First-principles data

r²SCAN on r²SCAN+rVV10 geometries run on free-standing (1̄11) slab of monoclinic (P21/c) Hf₀.₅Zr₀.₅O₂ with 6 cation layers, Hf and Zr in alternate planes, with 2 H2O taken up on each face, doped with 1 Ge for Hf per 44 Å² cell, dopants in the second cation layer at the face with the higher vacuum level before doping (remark: the same calculation in r2SCAN+rVV10 missed its lab check) finished: segregation energy from the film's middle (negative if favorable) = -0.132 eV per Ge